Computed values

compound & space group & case & functional & remark & result \\
\hline
the gas-phase reaction Al(CH3O)(CH3)2 → Al(CH3O)(CH3) + CH3 & - & - & CCSD(T)//PBE0-D3(BJ) & not checked against measurements & 298 K enthalpy of reaction 344.8 kJ mol⁻¹ \\
ZrP & Fm-3m & averaged over orientations, single crystal with fully diffuse surfaces & r2SCAN + spin-orbit coupling + a Boltzmann size-effect model & not checked against measurements; its bulk resistivity comes from a calculation that missed its lab check & 295 K resistivity of a square nanowire, 5 nm × 5 nm cross-section 46.6 micro-ohm cm; 295 K resistivity of a square nanowire, 10 nm × 10 nm cross-section 36.6 micro-ohm cm; 295 K resistivity of a square nanowire, 20 nm × 20 nm cross-section 32.0 micro-ohm cm; 295 K resistivity of a square nanowire, 50 nm × 50 nm cross-section 29.4 micro-ohm cm \\
reaction Ru(chd)(CO)* → Ru(chd)* + CO* on Ru(10-11) & - & chd: 1,3-cyclohexadiene & RPBE//rev-vdW-DF2 & the barrier may be far too high, as the path may not begin at the reactant's lowest pose & ETS − EIS, with the adsorbed reactant as initial state 0.17 eV \\
the gas-phase oxidative addition Ru(C2H5)Cp(CO) + SiH2Cl2 → RuH(SiHCl2)(C2H5)Cp(CO) & - & - & PW6B95-D3(BJ)//ωB97X-D3(BJ) & the same calculation in ωB97M-V missed its lab check on transition metals' reaction enthalpies; the bond is only partly broken in the product & H(products) − H(reactants) at 298 K -111.1 kJ mol⁻¹ \\
4H-carborundum & - & complex of a hydrogen interstitial defect and an arsenic substitutional on silicon (H_i–As_Si), 4H polytype, charge +1, spin 1/2, on the quasi-cubic site of Si, about Cs symmetry, nucleus: C with 1 H at 1.13 Å and 3 Si at 1.87 to 1.88 Å, 2.38 Å from the atom with the most spin & DD-PBE0 on HSE06 geometries & this charge is never the stable one & isotropic ¹³C hyperfine coupling constant 173 MHz; ¹³C anisotropic hyperfine parameter b (A∥ = a + 2b) 1.24 MHz; atomic spin population (Voronoi partitioning) 0.068 electrons \\
dipalladium silicide & P-62m & ideal stoichiometry & r2SCAN + transition-state theory with r2SCAN vibrations & this method missed its lab check on diffusion in compounds; the vibrations may not be converged with the k-points; a lower path may exist; may depend on the cell's size; the crystal distorts easily, so it may depend on the cell; may be far off, as the crystal is nearly unstable & log10 D of Si (D in cm²/s, net transport, not tracer) at 100 °C, perpendicular to the c axis -44.9; log10 D of Si (D in cm²/s, net transport, not tracer) at 300 °C, perpendicular to the c axis -30.7; log10 D of Si (D in cm²/s, net transport, not tracer) at 400 °C, perpendicular to the c axis -26.6; frequency factor D0 for net silicon transport perpendicular to the c axis (not tracer diffusion) 0.0002 cm²/s \\
freestanding Hf0.5Zr0.5O2 membrane with (111) faces and 5 cation layers, derived from the polar oIII polymorph (Pca2_1) & - & c as the polar axis, Hf layers alternating with Zr layers, 45 Å² surface cell with 2 H2O added to each side and 1 H⁺ removed from the positive side and placed on the negative side & LDA on r2SCAN+rVV10 geometries & not checked against measurements; sensitive to the arrangement of H & vacuum level of the positively polarized surface relative to the negatively polarized surface -0.02 eV \\
Mg and Zr co-doped wurtzite AlN (16.7% and 16.7% of cation sites, respectively) & - & (0001) film, biaxial strain ε = +2%, one Al32Mg8Zr8N48 quasirandom cell, no domain walls & DFT-LDA & not checked against measurements & e33 3.38 C/m2; e31 -0.73 C/m2; e15 -0.20 C/m2; e31,f -3.31 C/m2 \\